With DFT-r2SCAN, we obtain for Li2BeSiO4 [I-4] a formation energy per atom of -2.8 eV atom⁻¹.